Computed values

rutile niobium dioxide (after r2SCAN structural relaxation) was studied in LAK (remark: the lattice has imaginary phonons at 295 K in one or more functionals), where its ⟨vF⟩ equals 4.88 ×10⁵ m/s.
Within ωB97M-V//ωB97X-D3(BJ), the gas-phase dissociation InMe(NHtBu)⁻ → In(NHtBu)⁻ + CH3 (remark: not checked against measurements) is found to have a ΔE of dissociation at 0 K of 2.35 eV.